Computed values

BaI2 (barium iodide) [P-62m, no. 189]; LDA (remark: doubtful: it includes the strain energy of another functional's geometry); energy per atom referenced to the Pnma structure: -1.05 meV/atom